{"compound": "magnesium manganese hydride (MgMn2H4)", "space_group": "Fd-3m", "method": "r²SCAN", "net magnetization [μ_B/atom]": 0.78}
{"compound": "ordered Sr0.5Ca0.5SO4", "space_group": "Amm2", "method": "r2SCAN+rVV10", "net magnetization [μ_B/atom]": 0.00}